Calculated properties

DFT (r2SCAN) predicts that N on O's site next to Y on Zr's site in HfZrO4 (Pc) (polar orthorhombic phase, Hf and Zr in alternate (001) planes, charge +1, at a 3-fold site of O, C1 symmetry) has a N-O bond distance at the defect site of 1.377 Å and a total spin magnetic moment of 1 μ_B.

DFT (r2SCAN) predicts that the vacancy–nitrogen complex (V_{Y}–N_{O}) in cubic Y₂O₃ (Ia-3, #206) (C1-symmetric defect with net charge 0) has a N-O bond distance at the defect site of 1.261 Å and a total spin magnetic moment of 2 μ_B.